Computed values

r²SCAN run on alpha-Al2O3 (space group R-3c), C dopant on an O site neighboring a N dopant on an O site, q = +2, point group C1 finished: bond length C-N (at the defect) = 1.412 Å, net spin moment = 1 μB